Simulation summary

* Cu2VTe3 [P21/m, no. 11]: rev-vdW-DF2 mean bond length between the V site and its 10 nearest neighbours 2.815 angstrom